BeP2O6 in P6222; r2SCAN+rVV10; E_f: -2.47 eV/atom
Ti2IrSi in Fm-3m; r2SCAN; E_f: -0.53 eV/atom